Crystal; Symmetry; Case; Functional; Remark; Formation energy [eV/atom]
MgAl2GeN4; I-42m; -; DFT-LDA; doubtful: it includes the strain energy of another functional's geometry; -1.3
Br5ClK2S; No. 107; -; MS0; -; -0.9
CsS2SeTi; No. 2; -; r2SCAN+D3(BJ)-ATM+SOC; doubtful: it includes the strain energy of another functional's geometry; -1.5
Ta4Pd; Fmmm; -; PET-OMat-S (machine-learned potential); -; -0.1
ordered Ga2Se2Te0.5S0.5; No. 25; -; HSE06 hybrid DFT; -; -0.7
Mg2Zn5O7; Immm; -; HSE06 hybrid DFT; doubtful: it includes the strain energy of another functional's geometry; -1.8
BeGe4Mg3P8; No. 5; -; MACE-MPA-0 (machine-learned potential); -; -0.3
Ge3MoPd2; No. 26; -; r2SCAN+SOC; doubtful: it includes the strain energy of another functional's geometry; -0.3
Ba2S6SnTe; No. 31; -; mBEEF; doubtful: it includes the strain energy of another functional's geometry; -1.1
AlCCr2; No. 160; -; DFT (PBEsol); -; -0.2
As4BeSn2Zn; No. 82; -; HSE06 hybrid DFT; -; -0.3
InGa7; I4/mmm; -; RPA@r2SCAN; -; 0.1
GaNbZr; No. 129; -; r2SCAN meta-GGA; -; -0.5
Fe4As4Sb3P; Cm; -; MS0; -; -0.2
Cd2MgSe3; No. 5; -; DFT (PBEsol); -; -0.7
Li2ZnSi; F-43m; -; PBEsol+D3(BJ); doubtful: it includes the strain energy of another functional's geometry; -0.3
SrZrPI; R3m; -; HSE06 hybrid DFT; doubtful: it includes the strain energy of another functional's geometry; -1.1
Fe5NiPd2Pt2; No. 99; -; r2SCAN meta-GGA; -; -0.2
Cu3SSe3V; No. 160; -; r2SCAN meta-GGA; -; -0.6
Zn4Si3GeAs8; C2; -; HSE06 hybrid DFT; doubtful: it includes the strain energy of another functional's geometry; -0.2
Ga3AlB4N8; P3m1; -; r2SCAN meta-GGA; -; -0.7
Co4Ni4Ti; No. 139; -; DFT (PBEsol); -; -0.1
Ag2LaSn2; No. 139; -; TM; doubtful: it includes the strain energy of another functional's geometry; -0.5
FeGa3Nb2; No. 194; -; HSE06 hybrid DFT; doubtful: it includes the strain energy of another functional's geometry; -0.3
Ti2NbCN2; I4/mmm; -; r2SCAN+D3(BJ)-ATM; -; -1.5
AgGaTeSe; I212121; -; AM05; -; -0.3
ordered W0.5Mo0.5Ge2; No. 65; -; r2SCAN meta-GGA; -; 0.0
L10 CdPd; -; -; r2SCAN-L; doubtful: it includes the strain energy of another functional's geometry; -0.4
N3Y2Zr; No. 164; -; r2SCAN meta-GGA; -; -2.0
half-Heusler RuSbV; -; -; MACE-MPA-0+D3(BJ) (machine-learned potential); -; -0.2
Fe4Pt5; I4/mmm; -; DFT (PBEsol); -; -0.1
CdAt2; P-3m1; sheet, 1 layer; rev-vdW-DF2; -; -0.5